DFT results

r2SCAN gives PtNi5Co4 [#38] (+5.4% shear strain between [100] and [001]) a net magnetic moment of 1.15 μB/atom.

evGW@r2SCAN predicts that ReVMo2Te8 [#44] (-1% biaxial strain in the (010) plane) has a calculated band gap of 1.02 eV.